First-principles data

According to r2SCAN, Ba₂MnZnO₂SeS (P3m1, trigonal) (on the lattice of Sr2MnZnO2SeS) has a magnetization M of 0.62 μB/atom. At the BEEF-vdW level, MgCuZn₂O₄ (I4̄2m, tetragonal) (at 2 GPa) shows a magnetization M of 0.12 μB/atom. According to r2SCAN, MnSnNi₆ (P4/mmm, tetragonal) has a magnetization M of 0.73 μB/atom. At the HSE06 level, ScCrO₄ (Cmcm, orthorhombic) shows a magnetization M of 0.17 μB/atom. According to SCAN0, Ca₃HfMn₂O₉ (P3̄m1, trigonal) (on the lattice of Sr3HfMn2O9) has a magnetization M of 0.00 μB/atom. At the HSE06 level, Nb₄Mn₄Ni₄GaSi₃ (P4̄3m, cubic) (remark: doubtful) shows a magnetization M of 0.66 μB/atom. According to r2SCAN, Mg2V3O8 (C2/m) (+3% biaxial strain in the (001) plane, other dimensions held) has a magnetization M of 0.08 μB/atom. At the PBEsol level, Fe8Co4SnGe3 (P-43m) shows a magnetization M of 1.26 μB/atom. According to r2SCAN, MnFeCd (Pnma, orthorhombic) has a magnetization M of 2.23 μB/atom. According to PBEsol, PbMn₂Cl₆ (P3̄1m, trigonal) has a magnetization M of 1.11 μB/atom. According to PBEsol, Fe₅Ge (P3̄m1, trigonal) (+0.5% biaxial strain in the (11-20) plane) has a magnetization M of 1.66 μB/atom. At the PBEsol+SOC level, Tl₂NaSmCl₆ (Fm3̄m, cubic) shows a magnetization M of 0.50 μB/atom.